compound, symmetry, functional, remark, result
AgCaCoH6, F-43m, DFT (LDA), -, C44 43.62 GPa; Voigt-Reuss-Hill Poisson ratio ν_VRH 0.274; longitudinal sound speed in the polycrystalline material 5.190 km/s; aggregate shear-wave velocity VS 2.897 km/s; Debye temperature derived from elastic moduli 480.5 K
Rb2K2BeP2, R-3m, DFT-PBEsol, doubtful, εs 8.5